DFT results

At the r²SCAN+rVV10 level, the etch step (*O)2Si(CH3)2 + HCl(g) → (*O)2SiCl(CH3) + CH4(g) (HCl replacing CH3) on amorphous SiO2 with 4.1 Si-CH3 per nm² (at the Si that starts bonded to O at 1.64, O at 1.65, C at 1.84 and C at 1.85 Å, whose 1.84 Å bond breaks, 1.45 nm² cell) (remark: may include the release of crowding strain; one patch of a glass that a learned potential made; one site of one small amorphous model) shows a ZPE(separated products) − ZPE(separated reactants) of 0.04 eV. According to r²SCAN+rVV10, the etch step *TiF + *F → TiF2(g) (the Ti is an adatom, and takes F from the terrace) on Ti(0001) with a terrace F density of 0.8 per nm² (1.19 nm² surface cell) (remark: r2SCAN+rVV10's magnetism here may be an artefact; the open-shell product is less sure) has a ZPVE correction to the reaction energy to the isolated products of -0.06 eV. According to r²SCAN+rVV10, the etch step *W + *Br → WBr(g) (the W is an adatom, and takes Br from the terrace) on W(110) with a terrace Br density of 0.9 per nm² (1.13 nm² surface cell) (remark: the open-shell product is less sure) has a ZPVE correction to the reaction energy to the isolated products of -0.04 eV. According to r²SCAN+rVV10, the ligand transfer F* + BCl3 → Cl* + BFCl2, which hands Cl to a top Hf atom (originally bonded to 5 F and 3 O; already with 1 Cl in place of as many F) on m-HfO₂(-111) fluorinated to 18.3 F per nm² (1.31 nm² surface cell) (remark: a surface atom is also pulled from its site; the starting surface has a lower form; the surface is metastable, as it has a lower form) has a ΔE_ZPE for the reaction, from isolated reactants to isolated products of 0.01 eV. According to r²SCAN+rVV10, the ligand transfer F* + HCl → Cl* + HF, which hands Cl to a top Ga atom (originally bonded to 5 F) on fivefold-coordinated site on GaF₃(01-12) (2.01 nm² surface cell) (remark: the ligand ends on another atom) has a ΔE_ZPE for the reaction, from isolated reactants to isolated products of 0.04 eV. At the r²SCAN+rVV10 level, the reaction Al-O + H2O → Al-OH + H-O of one molecule with one Al-O bond in amorphous Zr₂Al₂O₇ network (one site chosen for a low-lying TS, bond length 1.75 Å, attacked Al neighbors: 4 O, leaving O neighbors: 2 Al + 1 Zr, angles to the bond: 108°, 112°) (remark: a learned potential made the glass; other bonds change too; the molecule falls apart with no barrier; the attacked bond doesn't fully break) shows a reaction-energy zero-point correction ΔZPE (free gas and pristine glass as reference) of 0.14 eV. According to r²SCAN+rVV10, the etch step (*Si)(*SiH)2SiH + F2(g) → (*SiH)2SiHF + *SiF (F2 breaking the Si-Si back bond) on Si(110):H (1 H per top Si) (1.25 nm² surface cell) has a ΔZPE of reaction, from isolated reactants to product of 0.08 eV. According to r²SCAN+rVV10, the reaction Cl* + H* → HCl(g) (recombinative desorption) at neighbouring atoms of two dimers in one row (Ge-Cl and Ge-H) on otherwise clean Si(001)-2×1, with its top three layers of Ge (2.36 nm² surface cell) (remark: a state with two lone dangling bonds may have a lower, spin-polarized form) has a zero-point correction to ΔE_rxn, to the separated products of -0.06 eV. At the r²SCAN+rVV10 level, the ligand transfer F* + Al(CH3)3 → CH3* + AlF(CH3)2, which hands CH3 to a top Ga atom (originally bonded to 3 F and 2 O; already with 2 CH3 in place of as many F; already 2.8 Å from its original site) on surface-fluorinated β-Ga₂O₃(010), 11.6 F nm⁻² (1.37 nm² surface cell) (remark: a surface atom is also pulled from its site; other bonds change too; the surface is metastable, as it has a lower form) shows a ΔE_ZPE for the reaction, from isolated reactants to isolated products of 0.04 eV. At the r²SCAN+rVV10 level, the reaction NH3(g) → NH2* + H* (dissociative adsorption; NH2 goes to the Ga atom and H to the N atom) at two bonded surface atoms (bare Ga and bare N) on clean GaN(10-10) (1.32 nm² cell) (remark: a state may be no true minimum) shows a ΔZPE of reaction (separated reactants → product) of 0.07 eV. At the r²SCAN+rVV10 level, the etch step *MgBr + HBr(g) → *MgBr-Br + H (on 1 O) (HBr splitting its H-Br bond; once the site has reacted with 1 HBr) on (100) face of MgO with no preadsorbed species (1.41 nm² surface cell) (remark: other bonds change too; the product isn't quite the equation's) shows a ΔZPE of reaction, from isolated reactants to product of 0.14 eV. At the r²SCAN+rVV10 level, the reaction O-H* + HfCl4 → O-HfCl3* + HCl (first ligand exchange) on AlN(10-10), with one OH on each top Al and one H on each top N (0.93 nm² cell) (remark: other bonds change too) shows a change in zero-point energy from the separated reactants to the separated products of -0.12 eV.